Computed values

We ran HSE06 on KF3 (space group R-3m) and found that its electronic permittivity is 1.95, its lowest optical vibration at Γ is 30 cm⁻¹ and its highest vibration at Γ, with the longitudinal shift is 635 cm⁻¹.
When K2BaO2 (space group P-3m1) is calculated with r²SCAN, the electronic permittivity is 3.34.